HSE06 gives LaFeGa5 (P4/mmm, No. 123) (constrained to the UFeGa5 lattice) a density of states within about 0.2 eV of the Fermi energy of 0.324 states/eV per atom.

r2SCAN gives Al2TaC2 (Immm, No. 71) a density of states within about 0.2 eV of the Fermi energy of 0.351 states/eV per atom.

r2SCAN gives Y2CoNi4Si3 (P-4m2, No. 115) (-2% [100] uniaxial strain) a density of states within about 0.2 eV of the Fermi energy of 0.627 states/eV per atom, a spin polarization around the Fermi energy of -11.07 %, a highest spin magnetic moment among all atomic sites of 1.913 Bohr magnetons, an energy relative to the unstrained structure of 3.570 meV atom⁻¹ and a uniaxial tensile stress (negative in compression) of -3.556 GPa.

AM05 gives Ba2TiNbO6 (P4/mmm, No. 123) a density of states within about 0.2 eV of the Fermi energy of 0.222 states/eV per atom.

HSE06 gives Ti3HfC4 (Cmmm) (-1% biaxial strain in the (001) plane) a density of states within about 0.2 eV of the Fermi energy of 0.095 states/eV per atom.

r2SCAN gives MnNi3 (I4/mmm, No. 139) a density of states within about 0.2 eV of the Fermi energy of 0.631 states/eV per atom, a spin polarization around the Fermi energy of -59.92 % and a highest spin magnetic moment among all atomic sites of 3.616 Bohr magnetons. Experimentally, MnNi3 (Pm-3m) has an ordered moment of 3.18 μB (powder, for Mn, ordered, W = 0.905, neutron diffraction).

LDA predicts that cubic perovskite SmNiO3 (optimized from Pm-3m input geometry) has a density of states within about 0.2 eV of the Fermi energy of 1.822 states/eV per atom, a spin polarization around the Fermi energy of 89.48 % and a highest spin magnetic moment among all atomic sites of 5.155 Bohr magnetons.

PBEsol gives Ti3Co2Cu2Al (Pmm2) a density of states within about 0.2 eV of the Fermi energy of 1.004 states/eV per atom, a spin polarization around the Fermi energy of -9.21 % and a highest spin magnetic moment among all atomic sites of 0.534 Bohr magnetons.

BEEF-vdW predicts that Al4NAs3 (Pmm2, No. 25) has a density of states within about 0.2 eV of the Fermi energy of 0.029 states/eV per atom.

optB88-vdW predicts that WGaP (C2, No. 5) (biaxially strained by +4.5% in the (001) plane) has a density of states within about 0.2 eV of the Fermi energy of 0.341 states/eV per atom.

HSEsol gives alpha-WC (biaxially strained by -0.75% in the (11-20) plane) a density of states within about 0.2 eV of the Fermi energy of 0.096 states/eV per atom, an energy relative to the unstrained structure of 3.745 meV atom⁻¹ and a mean biaxial stress (tension positive) of -7.873 GPa.

PBEsol gives MoP (P-6m2) (+2% biaxial strain in the (11-20) plane) a density of states within about 0.2 eV of the Fermi energy of 0.397 states/eV per atom, an average Fermi velocity of 6.150 10⁵ m/s, an energy relative to the unstrained structure of 16.53 meV atom⁻¹ and a mean biaxial stress (tension positive) of 9.278 GPa.

optB88-vdW gives LaRuGe (P4/nmm, No. 129) a density of states within about 0.2 eV of the Fermi energy of 0.790 states/eV per atom.

AM05 gives IrCo8 (I4/mmm, No. 139) a density of states within about 0.2 eV of the Fermi energy of 1.203 states/eV per atom, a spin polarization around the Fermi energy of -53.19 % and a highest spin magnetic moment among all atomic sites of 1.727 Bohr magnetons.

HSE12s predicts that Ir3Ni3Cu (Cm, No. 8) has a density of states within about 0.2 eV of the Fermi energy of 0.751 states/eV per atom.

r2SCAN gives Y5N (R-3m, No. 166) a density of states within about 0.2 eV of the Fermi energy of 1.004 states/eV per atom.

r2SCAN+rVV10 gives NbW2CrN2 (P4mm, No. 99) a density of states within about 0.2 eV of the Fermi energy of 0.325 states/eV per atom.

HSE06 gives ordered Sn1.5Si1.5C (P3m1, No. 156) a density of states within about 0.2 eV of the Fermi energy of 0.270 states/eV per atom.

LDA predicts that Al2CS (R-3m, No. 166) has a density of states within about 0.2 eV of the Fermi energy of 0.057 states/eV per atom.

vdW-DF3-opt2 gives ordered IrGa0.2Al0.8 (P4/mmm, No. 123) (strained +3% in shear between [110] and [001]) a density of states within about 0.2 eV of the Fermi energy of 0.307 states/eV per atom.

MS0 gives Zr2GaB (R-3m) (+1% biaxial strain in the (11-20) plane, other dimensions held) a density of states within about 0.2 eV of the Fermi energy of 0.471 states/eV per atom and an average Fermi velocity of 4.673 10⁵ m/s.

AM05 gives Y4SnSbS2 (P2/m, No. 10) a density of states within about 0.2 eV of the Fermi energy of 0.344 states/eV per atom.

HISS gives NbGe2 (I4/mmm) (+1.5% biaxial strain in the (001) plane) a density of states within about 0.2 eV of the Fermi energy of 0.244 states/eV per atom, an average Fermi velocity of 8.958 10⁵ m/s, an energy relative to the unstrained structure of 8.519 meV atom⁻¹ and a mean biaxial stress (tension positive) of 5.646 GPa.

HSE06 predicts that Ba3BiO (Pm-3m, No. 221) (biaxially strained by -1% in the (111) plane) has a density of states within about 0.2 eV of the Fermi energy of 0.479 states/eV per atom.